Calculated properties

| Formula | System | Functional | Remark | Result |
|---|---|---|---|---|
| amorphous indium gallium zinc oxide (In:Ga:Zn = 2:1:1 in atomic ratio) with interstitial hydrogen | 171-atom sample no. 6 | DD-PBE0 | a learned potential made the glass; the activation energy is too high, to judge by measurements | percolation barrier for migration, referenced to the deepest site, charge +1 1.27 eV |
| V_O defect in amorphous InGaZnO4 with a low density of 4.75 g/cm³ | 168-atom sample no. 8 | HISS | a learned potential made the glass; not checked against measurements; the highest saddle's energy is only estimated; corrected for the glass's own relaxation; a lower path may be missing | percolation barrier for migration, referenced to the deepest site, charge +2 1.70 eV |
| an O vacancy in amorphous In-Ga-Zn oxide (In:Ga:Zn = 1:1:4) | 156-atom sample no. 6 | DD-PBE0 | a learned potential made the glass; not checked against measurements; corrected for the glass's own relaxation | percolation barrier for migration, referenced to the deepest site, charge +2 1.77 eV |
| interstitial H in amorphous In-Ga-Zn oxide (In:Ga:Zn = 2:1:3) | 162-atom sample no. 3 | DD-PBE0 | a learned potential made the glass; the activation energy is too high, to judge by measurements | percolation barrier for migration, referenced to the deepest site, charge +1 1.32 eV |
| V_O in a-In-Zn-O (In:Zn = 1:3) | 153-atom sample no. 7 | DD-PBE0 | a learned potential made the glass; not checked against measurements; corrected for the glass's own relaxation | percolation barrier for migration, referenced to the deepest site, charge +2 1.29 eV |
| an O vacancy in amorphous Ga-Zn oxide (Ga:Zn = 2:1) | 168-atom sample no. 7 | HSE | a learned potential made the glass; not checked against measurements; corrected for the glass's own relaxation | percolation barrier for migration, referenced to the deepest site, charge +2 1.79 eV |
| oxygen vacancy (V_O) in amorphous indium gallium zinc oxide with In:Ga:Zn = 1:1:2 | 162-atom sample no. 4 | HISS | a learned potential made the glass; not checked against measurements; corrected for the glass's own relaxation | percolation barrier for migration, referenced to the deepest site, charge +2 1.20 eV |
| amorphous indium tin zinc oxide (In:Sn:Zn = 3:1:2 in atomic ratio) with interstitial hydrogen | 145-atom sample no. 1 | HSE06 (relaxed in HSE06) | a learned potential made the glass; the activation energy is too high, to judge by measurements | percolation barrier for migration, referenced to the deepest site, charge +1 1.25 eV |
| interstitial H in amorphous In-Ga-O with an In/Ga atomic ratio of 1/2 | 180-atom sample no. 8 | HSE06 (relaxed in HSE06) | a learned potential made the glass; the activation energy is too high, to judge by measurements | percolation barrier for migration, referenced to the deepest site, charge +1 1.77 eV |
| interstitial H in amorphous Ga-Zn-O with an Ga/Zn atomic ratio of 5/1 | 174-atom sample no. 3 | HISS | a learned potential made the glass; the activation energy is too high, to judge by measurements | percolation barrier for migration, referenced to the deepest site, charge +1 1.57 eV |
| V_O in a-In-Ga-O (In:Ga = 1:1) | 180-atom sample no. 5 | r²SCAN | a learned potential made the glass; not checked against measurements | percolation barrier for migration, referenced to the deepest site, charge +2 1.07 eV |
| oxygen vacancy (V_O) in amorphous indium gallium zinc oxide with In:Ga:Zn = 5:1:6 | 162-atom sample no. 3 | HSE | a learned potential made the glass; not checked against measurements; the highest saddle's energy is only estimated; corrected for the glass's own relaxation | percolation barrier for migration, referenced to the deepest site, charge +2 1.43 eV |
| interstitial H in amorphous In-Zn oxide (In:Zn = 1:1) | 162-atom sample no. 6 | HSE | a learned potential made the glass; the activation energy is too high, to judge by measurements; the highest saddle's energy is only estimated | percolation barrier for migration, referenced to the deepest site, charge +1 1.16 eV |
| V_O in a-In-Zn-O (In:Zn = 2:1) | 168-atom sample no. 4 | DD-PBE0 | a learned potential made the glass; not checked against measurements | percolation barrier for migration, referenced to the deepest site, charge +2 1.25 eV |
| an O vacancy in amorphous In-Ga oxide (In:Ga = 1:5) | 180-atom sample no. 5 | HSE06 (relaxed in HSE06) | a learned potential made the glass; not checked against measurements | percolation barrier for migration, referenced to the deepest site, charge +2 1.56 eV |
| oxygen vacancy (V_O) in amorphous indium gallium zinc oxide with In:Ga:Zn = 3:1:2 | 168-atom sample no. 3 | HSE | a learned potential made the glass; not checked against measurements; corrected for the glass's own relaxation | percolation barrier for migration, referenced to the deepest site, charge +2 1.51 eV |
| an O vacancy in amorphous In-Ga-Zn oxide (In:Ga:Zn = 3:1:1) | 168-atom sample no. 2 | HISS | a learned potential made the glass; not checked against measurements | percolation barrier for migration, referenced to the deepest site, charge +2 1.69 eV |
| interstitial H in amorphous In-Ga oxide (In:Ga = 3:1) | 180-atom sample no. 8 | HSE06 (relaxed in HSE06) | a learned potential made the glass; the activation energy is too high, to judge by measurements | percolation barrier for migration, referenced to the deepest site, charge +1 1.47 eV |
| oxygen vacancy (V_O) in amorphous indium gallium zinc oxide with In:Ga:Zn = 2:1:2 | 161-atom sample no. 4 | r²SCAN | a learned potential made the glass; not checked against measurements; corrected for the glass's own relaxation | percolation barrier for migration, referenced to the deepest site, charge +2 1.45 eV |
| amorphous indium gallium zinc oxide (In:Ga:Zn = 2:3:1 in atomic ratio) with interstitial hydrogen | 174-atom sample no. 5 | HSE06 (relaxed in HSE06) | a learned potential made the glass; the activation energy is too high, to judge by measurements | percolation barrier for migration, referenced to the deepest site, charge +1 1.56 eV |
| amorphous indium gallium zinc oxide (In:Ga:Zn = 10:1:1 in atomic ratio) with interstitial hydrogen | mean over samples | HISS | a learned potential made the glass; the activation energy is too high, to judge by measurements | percolation barrier for migration, referenced to the deepest site, charge +1 1.74 eV |
| amorphous indium gallium zinc oxide (In:Ga:Zn = 1:2:1 in atomic ratio) with interstitial hydrogen | 171-atom sample no. 2 | HSE06 (relaxed in HSE06) | a learned potential made the glass; the activation energy is too high, to judge by measurements | percolation barrier for migration, referenced to the deepest site, charge +1 1.29 eV |
| an O vacancy in amorphous In-Ga oxide (In:Ga = 2:1) | 180-atom sample no. 8 | r²SCAN | a learned potential made the glass; not checked against measurements; the highest saddle's energy is only estimated | percolation barrier for migration, referenced to the deepest site, charge +2 1.03 eV |
| interstitial H in amorphous In2O3 | 180-atom sample no. 4 | HISS | a learned potential made the glass; the activation energy is too high, to judge by measurements | percolation barrier for migration, referenced to the deepest site, charge +1 1.49 eV |